DFT results

At the DFT-PBEsol level, orthorhombic perovskite FeTbO3 (remark: of the electrons alone, at long wavelengths) shows an optical index n of 3.85 and a birefringence δ of 0.396.

According to B3LYP, double perovskite NbYbSr2O6 (remark: of the electrons alone, at long wavelengths) has an optical index n of 2.01 and a birefringence δ of 0.00773.

Experimentally, Nb2Sr2O7 (Cmc21) has a refractive index of 2.06 (at 589 nm, least principal value). At the B3LYP level, Nb2Sr2O7 (Cmc2_1) (remark: of the electrons alone, at long wavelengths) shows an optical index n of 2.01 and a birefringence δ of 0.108.

In the lab, Sb2Se3 (Pnma) shows a refractive index of 5.132 (at 633 nm, crystalline state, ellipsometry). According to r2SCAN+rVV10 with independent particles and r2SCAN+rVV10's gap, orthorhombic Sb2Se3 (Pnma) (cell and ions relaxed in r2SCAN+rVV10) (remark: at long wavelengths) has an optical index n of 4.08 and a birefringence δ of 0.753.